Calculated properties

Calculations on Ba2SrIn2As4 (space group C2/m, No. 12) with r²SCAN+rVV10 yield a c_v at 298 K of 0.244 J g⁻¹ K⁻¹.

With r²SCAN+U, we obtain for β-NiC2O4 a c_v at 298 K of 0.693 J g⁻¹ K⁻¹.

Calculations on Ca3C3Se (space group P-6m2) with r²SCAN yield a c_v at 298 K of 0.588 J g⁻¹ K⁻¹.

Calculations on Ag2MgSiS4 (space group I-4, No. 82) with r²SCAN yield a c_v at 298 K of 0.443 J g⁻¹ K⁻¹.

Calculations on AgSO4·H2O (space group P-1, No. 2) with r²SCAN+rVV10 yield a c_v at 298 K of 0.593 J g⁻¹ K⁻¹.

With r²SCAN, we obtain for RuGa3 (space group P42/mnm, No. 136) a c_v at 298 K of 0.301 J g⁻¹ K⁻¹.

Calculations on AgBiOTe (space group P4/nmm) with r²SCAN yield a c_v at 298 K of 0.205 J g⁻¹ K⁻¹.

With r²SCAN, we obtain for Li3BN2 (space group P21/c) a c_v at 298 K of 1.68 J g⁻¹ K⁻¹.

Calculations on BaC2O2N2 (space group R-3c, No. 167) with r²SCAN yield a c_v at 298 K of 0.441 J g⁻¹ K⁻¹.

With r²SCAN, we obtain for zinc-blende BeS (space group F-43m) a c_v at 298 K of 0.876 J g⁻¹ K⁻¹.

With r²SCAN+U, we obtain for Cs2MnV2O6Br2 (space group Cmm2) a c_v at 298 K of 0.389 J g⁻¹ K⁻¹.

With r²SCAN, we obtain for Cs2HgPb (space group Cmcm, No. 63) a c_v at 298 K of 0.147 J g⁻¹ K⁻¹.

With r²SCAN+U, we obtain for MnTi(BO3)2 (space group R-3, No. 148) a c_v at 298 K of 0.710 J g⁻¹ K⁻¹.

With r²SCAN, we obtain for CaAl2O4 (space group P21/m, No. 11) a c_v at 298 K of 0.756 J g⁻¹ K⁻¹.

With r²SCAN+rVV10, we obtain for Na2MnTe2 (space group Ibam) a c_v at 298 K of 0.339 J g⁻¹ K⁻¹.

Calculations on SrHCl (space group P4/nmm, No. 129) with r²SCAN yield a c_v at 298 K of 0.441 J g⁻¹ K⁻¹.

Calculations on ZnO (space group P3m1) with r²SCAN yield a c_v at 298 K of 0.489 J g⁻¹ K⁻¹.

Calculations on HgCdS2 (space group P3m1, No. 156) with r²SCAN+rVV10 yield a c_v at 298 K of 0.247 J g⁻¹ K⁻¹.

With r²SCAN, we obtain for Mg2ZnN2 (space group C2/m, No. 12) a c_v at 298 K of 0.670 J g⁻¹ K⁻¹.

Calculations on MnAlO(PO4) (space group P21/c, No. 14) with r²SCAN+U yield a c_v at 298 K of 0.674 J g⁻¹ K⁻¹.

With r²SCAN, we obtain for Na6BeS4 (space group P63mc, No. 186) a c_v at 298 K of 0.909 J g⁻¹ K⁻¹.

With r²SCAN+rVV10, we obtain for β-KBiP2Se6 a c_v at 298 K of 0.293 J g⁻¹ K⁻¹.

Calculations on BaPd(SO4)2 (space group C2/m, No. 12) with r²SCAN yield a c_v at 298 K of 0.456 J g⁻¹ K⁻¹.

Calculations on PbTi2O5 (space group Pmmn, No. 59) with r²SCAN yield a c_v at 298 K of 0.400 J g⁻¹ K⁻¹.